1. Sc2S2Se in #71: GAM (remark: doubtful) reciprocal of the direction-averaged inverse hole effective mass 0.361 m_e
2. In2PAs in R3m, C substituting for P (site 1 of 4), 1 in 12: DFT (LDA) computed HOMO-LUMO gap 0.000 eV
3. Zr2NiZn3 in #194, (10-10) surface, 13.2-Å-thick slab: DFT (PBEsol) surface energy γ 1.78 J/m²
4. Ti3Ir in #71, Va_{Ti}⁰ (site 1 of 2), titanium-rich, 36 atoms/cell: PET-OMat-S (machine-learned potential) formation enthalpy 2.89 eV
5. Cd4Zn3S5Te2 in #160, Te_{Zn}⁰ (site 2 of 3), relative to the pure elements, supercell of 42 atoms: r2SCAN+D4 formation enthalpy 2.85 eV
6. Pt4In in #74, (001) surface, 20.8-Å-thick slab: hybrid DFT (HSE06) WF 4.57 eV
7. ZrTi2Sn2Se10, Va_{Se}⁰ (next to 1 Sn and 2 Ti) in a sheet, 30 atoms/cell: DFT (LDA) (remark: doubtful: the moment doesn't fit the electron count, so bands are partly filled on this k-mesh) cell spin magnetic moment 1.334 Bohr magnetons, maximum site-projected spin moment 0.299 Bohr magnetons
8. Sr8Sb5Te in #82, Bi_{Sb} (site 1 of 2), substitution level 1/10: DFT (r2SCAN) energy of substitution 0.34 eV
9. NiTa2O6 in P42/mnm, Cr substituting for Ni, 12.5% Cr: r2SCAN+rVV10 cell spin magnetic moment 16 Bohr magnetons, maximum site-projected spin moment 2.559 Bohr magnetons
10. Ti4CuZn, (110) thin film, thickness ≈ 10 Å, Au substituted for the outermost Cu: hybrid DFT (HSE06) (remark: doubtful: the cells may be in different spin or electronic states, so their differences needn't come from the stated change) WF 3.91 eV
11. HfTa3C2 in #12: PET-OMAD-S (machine-learned potential) ΔH_f -0.66 eV atom⁻¹
12. YCu2O4 in #88: optB88-vdW+U electronic density of states near the Fermi level (within about 0.4 eV) 0.218 states/eV per atom, spin polarization P close to the Fermi level 99.78 %, maximum site-projected spin moment 0.401 Bohr magnetons
13. MgPt4Ni3Pd in #42: MACE-MPA-0 (machine-learned potential) bulk modulus 182 GPa
14. Hf5ZrFe8In2 in #12: DFT (PBEsol) ΔH_f -0.21 eV atom⁻¹
15. Cd5HgSe6 in #146, P_{Se} (site 3 of 4), substitution level 1/12: r2SCAN+D3(BJ) energy of substitution 2.32 eV
16. SrIn2I4 in #12, (100) surface, 6.1-Å-thick slab: PBEsol+D3(BJ) CBM depth below vacuum 3.24 eV
17. V2CS2 in #164, Va_{C}⁰, 35 atoms/cell: r2SCAN+D3(BJ) average outward movement of the atoms coordinating the defect site 0.115 Å, maximum change in position of a host atom 0.118 Å
18. Co4Pt3Ni in #71: DFT (PBEsol) (remark: without LO-TO splitting) highest Γ-point phonon frequency 245 cm^-1
19. Ba2Pd6GeAs in #166, (11-20) surface, 13.3-Å-thick slab: DFT (PBEsol) surface energy γ 0.95 J/m²
20. CdSn4Te5 in I4/m: PET-OMAD-S (machine-learned potential) bulk modulus 43 GPa
21. Ti2Ni2InSb in I-42d: HSEsol reciprocal of the direction-averaged inverse hole effective mass 0.788 m_e
22. gamma-indium monoselenide, Ir_{In} (site 2 of 2), substitution level 1/14: PBEsol+SOC cell spin magnetic moment 1.95 Bohr magnetons, maximum site-projected spin moment 0.898 Bohr magnetons, magnitude of the largest atomic orbital magnetic moment 0.369 Bohr magnetons
23. Cu8Ge in I4/mmm, (100) surface, 15.3 Å film: HSE12s electronic density of states near the Fermi level (within about 0.2 eV) 0.210 states/eV per atom
24. Al3BNP3 in Cm: hybrid DFT (HSE06) CBM effective mass 0.24 m_e